1. cubic FeW3 (No. 225): SCAN (remark: doubtful: it includes the strain energy of another functional's geometry) mixing energy relative to W and Fe in the Im-3m structure 158.5 meV per atom
2. cubic Fe3W (No. 225): SCAN (remark: doubtful: it includes the strain energy of another functional's geometry) mixing energy relative to W and Fe in the Im-3m structure 32.15 meV per atom
3. FeW (Pm-3m): MACE-MPA-0 (machine-learned potential) mixing energy relative to W and Fe in the Im-3m structure 196.8 meV per atom